Simulation summary

1. Ti2CoAl5 [No. 123], at p = 4.5 GPa: EAM (force field) average volume per atom 15.4 Å^3/atom